Calculated properties

formula	space group	case	method	remark	result
NiAu6Ta	P4/mmm	-	vdW-DF2	-	formation enthalpy 0.18 eV per atom
Ni5Au3	Cmmm	-	r²SCAN	-	DOS within ~0.2 eV of E_F 1.254 states/eV per atom; spin polarisation of the electronic states near the Fermi level -75.77 %; maximum site-projected spin moment 0.726 μ_B
Zr2Ti4GeAs2	Amm2	at 1.5 GPa	r²SCAN	-	DOS within ~0.2 eV of E_F 0.431 states/eV per atom
tetragonal CrB	-	at 10 GPa	vdW-DF-cx	-	DOS within ~0.2 eV of E_F 0.492 states/eV per atom
LiTaTe2	P63/mmc	-	PET-MAD-S 1.6 (machine-learned potential)	-	B_0 53 GPa
ScGa2AlN4	Pm	at 2 GPa	r²SCAN	-	lattice parameter a 5.188 Å; lattice constant b 3.233 Å; lattice constant c 5.617 Å; crystal density 4.713 g/cc; avg. NN distance r_NN 1.926 Å; distance from gallium to the closest atom in its first coordination shell 1.913 Å
SnAu2P2	P-3m1	-	HSEsol	-	DOS within ~0.2 eV of E_F 0.330 states/eV per atom
SnNiRe	P-43m	at 15 GPa	r²SCAN	-	calculated E_gap 0.00 eV
FeScO3	R-3c	-	GGA-PBEsol	doubtful	formation enthalpy -2.33 eV per atom
WVNbTaTe8	Cm	+4.5% biaxial strain in the (100) plane	r²SCAN	-	total magnetic moment per atom 0.19 μB per atom
CaBa2B2O6	R-3m	-	r²SCAN	-	effective mass of electrons 0.53 m0
Al2GaN3	Imm2	-	GGA-PBEsol	-	median energy of optical transitions 7.925 eV
PdCo3GeSi3	R3	-	r²SCAN	-	formation enthalpy -0.29 eV per atom
Li5SbO5	C2/m	on the lattice of Li5BiO5	LDA	-	effective mass of electrons 0.53 m0
ordered Ta1.5Nb0.5Mo	P4/mmm	-	WC	-	DOS within ~0.4 eV of E_F 0.978 states/eV per atom
Ti3CrAl2C2	P3m1	-	WC	-	calculated E_gap 0.00 eV